Within PET-MAD, CuAg (P4/nmm, no. 129) (temperature: 800) is found to have a difference between the largest and the smallest expansion along the cell's axes, from 300 K to 800 K, in dynamics under a universal potential of 7.7 10⁻⁶/K.